DFT results

Compound & Space group & Functional & Result \\
\hline
trigonal CuZnOS & #156 & PBEsol & lowest optical phonon at the zone centre (negative if imaginary) 71.04 cm⁻¹ \\
hexagonal LaHg$_2$ & #191 & r2SCAN & density of states within about 0.2 eV of the Fermi level 0.740 states/eV per atom; mean Fermi velocity 5.186 10⁵ m/s \\